First-principles data

Crystal  Space group  System  Method  Remark  Result
Ba3ZnSe4  R-3c, no. 167  -  DFT-HSE06  -  onset of the high-absorption region (α ≥ 10/μm) 3.522 eV; R at 589 nm 16.46 %; n(589 nm) 2.365; k at 589 nm 0.000; n(193 nm) 2.408; k at 193 nm 1.847
BWO  Aea2, no. 41  biaxially strained by -4.5% in the (001) plane, cell otherwise fixed  DFT-PBEsol  doubtful  hole effective mass (harmonic mean over directions) 1.679 mₑ
Ti10B5CSi4  Pm, no. 6  uniaxial strain ∥ [100]: +1%  DFT-HSE06  -  N(E) within ~0.4 eV of EF 0.321 states/eV per atom
Hg2RhAl3  R-3m  at 10 GPa  DFT-PBEsol  -  single-crystal elastic constant C33 333.2 GPa; single-crystal elastic constant C44 55.18 GPa; Hill-averaged Poisson ratio 0.356; isotropic aggregate VP 4.575 km/s; transverse sound velocity vt of the polycrystalline aggregate 2.163 km/s; elastic Debye temperature θD 288.1 K
calcium iodide  Pnma, no. 62  -  vdW-DF3-opt1  -  average volume per atom 39.3 Å3/atom
W8Re  I4/mmm, no. 139  constrained to the Nb8Re lattice  DFT-HSE06  -  N(E) within ~0.2 eV of EF 0.461 states/eV per atom
In2Sb4O8BrCl  I4/mmm, no. 139  -  DFT-HSE06  -  calculated energy gap 1.77 eV
barium metaniobate  Pmma, no. 51  biaxial ε∥ = +0.8%, (010) plane  EV93  doubtful  hole effective mass (harmonic mean over directions) 2.336 mₑ
ScInBr6  Fm-3m, no. 225  -  DFT-HSE06  -  calculated energy gap 1.98 eV
Cd2Hg3S3Se2  Imm2, no. 44  -  GW (G0W0@r2SCAN)  -  calculated smallest valence-to-conduction band gap at the same k-point 0.365 eV
ScB4P5  I-4, no. 82  -  DFT-r2SCAN  -  calculated energy gap 1.31 eV
HfIrSb  P-42m, no. 111  -  DFT-r2SCAN  -  N(E) within ~0.4 eV of EF 0.246 states/eV per atom; total-energy difference E − E(ordered F-43m) 282.1 meV/atom
Co5AlCu  I4mm  -0.8% biaxial strain in the (001) plane  DFT-HSE06  doubtful: the run may have ended in a false, metastable or unconverged electronic or spin state  N(E) within ~0.2 eV of EF 0.269 states/eV per atom; spin polarisation in the vicinity of the Fermi level -19.73 %; maximum local spin moment 2.062 Bohr magnetons; total energy per atom referenced to zero strain 0.993 meV/atom; avg. in-plane stress (+ = tension) -1.542 GPa
Rb2PbTe2  Ibam, no. 72  -  DFT-r2SCAN  -  average volume per atom 47.2 Å3/atom
Co2PtNi  Pmmm, no. 47  -  DFT-r2SCAN  -  average volume per atom 12.1 Å3/atom
NiSiP2  Ima2, no. 46  -  MACE-MPA-0 (machine-learned potential)  -  formation energy -0.28 eV per atom
AuGa4Sb  R-3m  -  r2SCAN+SOC  -  formation energy -0.04 eV per atom
Sc5PtAg4  P4/mmm, no. 123  -  PET-OMat-S (machine-learned potential)  -  lowest Γ-point phonon frequency excluding acoustic modes (imaginary reported as negative) 43.23 cm⁻¹
InGaP2  P3m1  -1.5% biaxial strain in the (0001) plane  AM05  -  hole effective mass (harmonic mean over directions) 0.213 mₑ
MnFe3Ni12  P4/mmm, no. 123  constrained to the MnPd3Ni12 lattice  DFT-r2SCAN  -  single-crystal elastic constant C13 113.2 GPa; single-crystal elastic constant C33 231.6 GPa; single-crystal elastic constant C44 120.7 GPa; maximum local spin moment 3.779 Bohr magnetons; Hill-averaged Poisson ratio 0.253; isotropic aggregate VP 5.735 km/s
TiGeO4  I-4  -  DFT-PBEsol  -  average volume per atom 21.1 Å3/atom
YHg2Al2  I4/mmm, no. 139  -  PET-MAD-S 1.6 (machine-learned potential)  -  single-crystal elastic constant C44 26.40 GPa; Hill-averaged Poisson ratio 0.356; isotropic aggregate VP 3.893 km/s; transverse sound velocity vt of the polycrystalline aggregate 1.841 km/s; elastic Debye temperature θD 222.0 K
CaTiPt6  P4/mmm, no. 123  -  DFT-r2SCAN  -  theoretical density 16.40 g/cc; nearest-neighbor distance averaged over all atoms 2.757 Å; cell length a 3.995 Å; lattice parameter c 7.983 Å; average distance from the Ca site to its 12 nearest neighbors 2.886 Å
InAl3As3P  Amm2, no. 38  +4.5% shear deformation between [100] and [001]  PBE0  -  onset of the high-absorption region (α ≥ 10/μm) 3.653 eV; R at 589 nm 24.17 %; n(589 nm) 2.934; k at 589 nm 0.000; n(193 nm) 2.114; k at 193 nm 3.004